Task: estimate the r2SCAN+rVV10 result for the (100) face of SnBe2SiP4 (space group I-4) (13.1 Å film).
Answer: ionization energy 5.2 eV

Task: estimate the PBEsol result for the (010) face of Y4N2Te3 (space group C2/m) (4.0 Å film).
Answer: ionization energy 5.4 eV

Q: What does HSE03 give for the (010) surface of Sc2Se3 (space group P21/m) (7.6 Å film)?
A: The ionization energy is 6.3 eV.

Q: What does PBEsol give for the (100) face of HgK2GeSe4 (space group I-42m) (15.9 Å film)?
A: The ionization energy is 5.5 eV.

Task: estimate the r2SCAN+rVV10 result for the (100) face of Rb2HOCl (space group P21/m) (12.5 Å film).
Answer: ionization energy 4.4 eV

Task: estimate the optB86b-vdW result for a free-standing 2D crystal of PdPt3Se8 (space group R-3m) (2 layers).
Answer: ionization energy 5.4 eV

Q: What does PBEsol give for a free-standing 2D crystal of Bi2SSe2 (remark: doubtful)?
A: The ionization energy is 6.3 eV.

Q: What does r²SCAN give for the (010) face of strontium arsenide (Sr3As2) (space group Immm) (8.9 Å film)?
A: The ionization energy is 3.2 eV.

Q: What does mBEEF give for the (11-20) surface of BaPbF6 (space group R-3) (11.1 Å film)?
A: The ionization energy is 9.9 eV.

Task: estimate the r2SCAN+rVV10 result for the (11-20) face of Zn3Mg2S4Te (space group R3m) (7.9 Å film).
Answer: ionization energy 5.9 eV

Task: estimate the HISS result for the (010) face of AgYSrSTe2 (space group Cmcm) (14.3 Å film).
Answer: ionization energy 4.1 eV

Q: What does HISS give for the (11-20) face of HgCd3Te4 (space group P3m1) (11.5 Å film)?
A: The ionization energy is 5.9 eV.

Q: What does rev-vdW-DF2 give for a free-standing 2D crystal of TiZr3S8 (space group R-3m) (3 layers)?
A: The ionization energy is 6.4 eV.

Q: What does EV93 give for the (010) face of In5Cl3I2 (space group C2/m) (4.8 Å film)?
A: The ionization energy is 4.8 eV.

Task: estimate the PBEsol result for a free-standing 2D crystal of arsenic dioxide (AsO2).
Answer: ionization energy 8.6 eV

Q: What does r2SCAN+D3(BJ)-ATM give for the (11-20) face of AuLaO (space group R-3m) (4.1 Å film)?
A: The ionization energy is 4.1 eV.

Task: estimate the r2SCAN+D3(BJ)-ATM result for a sheet of HfZrS2Se2 (space group P21/m) (2 layers).
Answer: ionization energy 6.2 eV

Q: What does HSE12 give for a free-standing 2D crystal of Sc2CF2 (space group R-3m) (3 layers)?
A: The ionization energy is 5.5 eV.

Q: What does r²SCAN give for a sheet of HfS2?
A: The ionization energy is 6.7 eV.

Q: What does PBEsol give for the (100) surface of Ca2CdAsBi (space group Cmc21) (4.5 Å film)?
A: The ionization energy is 3.8 eV.

Task: estimate the HSE06 result for the (11-20) face of PbAgLa (space group P63mc) (4.9 Å film).
Answer: ionization energy 4.0 eV

Q: What does r2SCAN+D3(BJ) give for a free-standing 2D crystal of scandium sesquisulfide (Sc2S3) (space group P-3m1) (2 layers)?
A: The ionization energy is 7.2 eV.

Task: estimate the PBEsol result for the (001) face of alpha-magnesium sesquicarbide (7.4 Å film).
Answer: ionization energy 3.8 eV

Task: estimate the r²SCAN result for a free-standing 2D crystal of MoSSe (remark: doubtful).
Answer: ionization energy 6.2 eV